Cu (space group Fm-3m), substitutional-interstitial W-N pair (W on the Cu site), 108-atom host supercell by r²SCAN (remark: not checked against measurements; only an order of magnitude, with no vibrational entropy) => common logarithm of the equilibrium pair formation constant at 100 °C (pairs over the product of unbound solutes, each normalised per host atom, at infinite dilution) 19.1, common logarithm of the equilibrium pair formation constant at 400 °C (pairs over the product of unbound solutes, each normalised per host atom, at infinite dilution) 10.9
Al (space group Fm-3m), substitutional-interstitial Ti-H pair (Ti on the Al site), 108-atom host supercell by r²SCAN (remark: not checked against measurements; only an order of magnitude, with no vibrational entropy) => common logarithm of the equilibrium pair formation constant at 100 °C (pairs over the product of unbound solutes, each normalised per host atom, at infinite dilution) 5.0, common logarithm of the equilibrium pair formation constant at 400 °C (pairs over the product of unbound solutes, each normalised per host atom, at infinite dilution) 3.2